{"compound": "o-phase Hf₀.₅Zr₀.₅O₂(100) on an amorphous SiO₂ layer", "system": "Zr atom (bonded to 1 H at 2.00 Å and 6 O at 2.06 to 2.20 Å; bonded to the added H; 1.6 Å into the orthorhombic Hf0.5Zr0.5O2 from the interface) at an O vacancy with added 2 H (charge +2; at the interface) in a stack", "method": "HSE", "remark": "one small model of the interface; the alloy is an ordered stand-in", "Zr IAO charge (ground state) [e]": 1.55}
{"compound": "polar orthorhombic (Pca21) ZrO2 with Sr on 6.25% of the cation sites and W on 6.25% of the cation sites", "system": "stress-free, one quasi-random Zr28Sr2W2O64 cell", "method": "r²SCAN+rVV10", "one third of the trace of the static dielectric tensor at fixed strain": 28.3, "static dielectric tensor component ε11 at fixed strain, with 1 along the long axis a": 22.9, "static dielectric constant along b at fixed strain": 30.4, "static relative permittivity εr along the polar c-axis at constant strain": 31.5}
{"compound": "Mo(NH)I₃(ad) → Mo(HI)NI₂(ad) step on the Mo/N termination of β-Mo₂N(001)", "method": "harmonic transition-state theory on r²SCAN+rVV10//rev-vdW-DF2", "remark": "the same calculation in rev-vdW-DF2 missed its lab check on barriers; the program warned about an electronic state; only an estimate, as no saddle converged", "log10 of the forward rate constant in s⁻¹ at 200 °C": -13.5, "log10 of the forward rate constant in s⁻¹ at 300 °C": -8.5, "log10 of the forward rate constant in s⁻¹ at 400 °C": -5.0}
{"compound": "monoclinic (P21/c) Hf0.75Zr0.25O2 with Sc on 12.5% of the cation sites and compensating vacancies on 3.12% of the O sites", "system": "stress-free, one quasi-random Hf21Zr7Sc4O62 cell", "method": "HSE", "one third of the trace of the static dielectric tensor at fixed strain": 17.1, "smallest principal component of the clamped static dielectric tensor": 14.9, "intermediate principal static κ at fixed strain": 17.8, "largest principal static dielectric constant at fixed strain": 18.6}
{"compound": "bare iridium (111) substrate", "system": "band of the up-and-down vibration of H bonded to three Ir (one mode per cell) at the reacting site before the step OMe* + H* → MeOH (earlier: MeOH dissociates at a bond to H), 1.0 nm² per periodic cell", "method": "r²SCAN+rVV10", "remark": "such values missed their lab check in r2SCAN+rVV10", "harmonic wavenumber [1/cm]": 1161, "harmonic wavenumber after deuteration (H → D) [1/cm]": 821}
{"compound": "single W adatom on Ru(0001) with 0.25 ML Ga substituted into the top layer", "method": "r²SCAN+rVV10", "remark": "this method missed its lab check on metal adatoms; the slab's magnetism may be an artefact; the added element's arrangement is assumed", "adsorption energy referenced to the isolated gas-phase atom (negative if bound) [eV]": -6.428}
{"compound": "one Sc atom on free-standing monolayer InSe with one Se vacancy in the upper face", "system": "at the transition state for passing through", "method": "r²SCAN+rVV10", "z coordinate relative to the sheet's mid-plane [Å]": 1.72, "Bader charge on the Sc atom [e]": 1.49, "Sc magnetic moment (Hirshfeld) [Bohr magnetons]": 0.31, "total spin magnetic moment [Bohr magnetons]": 1, "distance of closest approach between Sc and Se atoms [Å]": 2.43, "distance of closest approach between Sc and In atoms [Å]": 2.87}
{"compound": "gaseous V(tBu)Cl3", "system": "name: (tert-butyl)trichlorovanadium", "method": "G0W0@ωB97X-D3(BJ)//ωB97X-D3(BJ)", "remark": "not checked against measurements", "binding energy of occupied level 7 counted down from the HOMO, degenerate levels counted once [eV]": 12.0, "binding energy of occupied level 8 counted down from the HOMO, degenerate levels counted once [eV]": 12.2, "binding energy of occupied level 9 counted down from the HOMO, degenerate levels counted once [eV]": 12.5, "binding energy of occupied level 10 counted down from the HOMO, degenerate levels counted once [eV]": 12.6, "binding energy of occupied level 11 counted down from the HOMO, degenerate levels counted once [eV]": 12.9, "binding energy of occupied level 12 counted down from the HOMO, degenerate levels counted once [eV]": 13.0}
{"compound": "trinickel silicide", "space_group": "Pm3̄m, #221", "system": "Zn diffusion via vacancies, substitutional on the Ni site, paired with V_Ni", "method": "r²SCAN", "remark": "this method missed its lab check; an upper bound", "diffusion activation energy at constant vacancy concentration [eV]": 0.97}
{"compound": "amorphous In-Ga-Zn oxide (In:Ga:Zn = 1:3:2)", "system": "O atom (of a hydroxyl; neighbours Ga at 1.95 Å (which has 4 O), Zn at 2.00 Å (5 O), Zn at 2.22 Å (4 O); H at 1.003 Å; 1.0 Å from the defect) at interstitial H (charge +1; as a hydroxyl; nearest metals Ga at 2.3 Å, Zn at 2.4 Å, Zn at 2.5 Å, Zn at 2.7 Å and Ga at 2.9 Å), 1 eV broadening, energy scale calibrated to ZnO's measured peak", "method": "r²SCAN with half a core hole", "remark": "such values missed their lab check; a learned potential made the glass; includes a lasting rearrangement of the glass", "onset energy of the oxygen K-edge NEXAFS spectrum at the 0.25 Mb level [eV]": 534.23, "center of gravity of the O K-edge absorption from 528 to 548 eV [eV]": 540.50, "photon energy of the 1st of 3 absorption maxima at the oxygen K edge [eV]": 536.4, "absorption peak position E_peak at the O K edge (peak 2 of 3) [eV]": 541.1, "O K-edge absorption peak energy (3rd of 3 peaks) [eV]": 546.4}
{"compound": "amorphous In-Zn mixed oxide with a molar In-to-Zn ratio of 1:2", "system": "Zn atom (bonded to 5 O at 1.97 to 2.35 Å), pristine structure from quench run 3", "method": "HSE06 on r²SCAN geometries", "remark": "such values missed their lab check; a learned potential made the glass", "C_Q (e²qQ/h) of ⁶⁷Zn [MHz]": 25.2}
{"compound": "magnesium oxide", "system": "B replacing Mg complexed with Li replacing Mg (B_Mg–Li_Mg), charge +1, spin 1/2, about Cs symmetry, nucleus: O with 5 Mg at 2.01 to 2.06 Å, 3.07 Å from the atom with the most spin, mean of 2 alike", "method": "HSE", "remark": "HSE06, which gave the structure, may spread the hole too far", "smallest-magnitude principal value of the ¹⁷O hyperfine tensor [MHz]": 2.59, "¹⁷O A-tensor eigenvalue of intermediate magnitude [MHz]": 2.61, "oxygen-17 hyperfine interaction tensor eigenvalue farthest from zero [MHz]": -15.6, "core correction A1c to the ¹⁷O Fermi-contact hyperfine coupling [MHz]": 4.95}
{"compound": "fluorinated (0001)-oriented alpha-phase Al₂O₃, fluorine areal density 10.2×10¹⁴ cm⁻²", "system": "reaction Al* + F* + NH3(g) → Al(NH2)* + HF(g) at a top Al atom (originally bonded to 3 F and 3 O), rebuilt surface geometry, in-plane cell area 1.37 nm²", "method": "RPBE//r²SCAN+rVV10", "remark": "not checked against measurements; the surface has many rebuilt forms, and lower ones may exist", "ΔE_uptake of the ligand [eV]": 0.10}
{"compound": "gallium nitride", "system": "Li replacing Ga complexed with a Li interstitial (Li_Ga–Liᵢ), charge 0, spin 1/2, about Cs symmetry, nucleus: Ga with 4 N at 1.93 to 1.96 Å, 1.94 Å from the atom with the most spin", "method": "DD-PBE0 on HSE06 geometries", "remark": "the isotropic part lacks core polarization", "isotropic hf interaction constant a of ⁶⁹Ga [MHz]": -82.5, "axial hyperfine coupling constant b of ⁶⁹Ga (with A∥ = a + 2b) [MHz]": -1.43}
{"compound": "C", "space_group": "Fd-3m", "system": "Si on C's site next to a vacancy of C, charge -1, spin 1/2, about C2h symmetry, nucleus: C with 4 C at 1.54 to 1.56 Å, 1.54 Å from the atom with the most spin, mean of 4 alike", "method": "HSE", "smallest-magnitude principal component of the carbon-13 HFC tensor [MHz]": -5.00, "A(¹³C) principal value (second largest in magnitude) [MHz]": -6.46, "largest-magnitude principal value of the ¹³C hyperfine tensor [MHz]": -6.88, "core polarisation term of the ¹³C isotropic HFCC [MHz]": 0.36}
{"compound": "molybdenum", "space_group": "Im3̄m, #229", "system": "I interstitial (Iᵢ), ground-state configuration, I in 9-fold Mo coordination, matrix Mo forced out of lattice positions", "method": "r²SCAN", "remark": "rough, from a coarse k-mesh", "relaxation volume [Å3]": 31.3}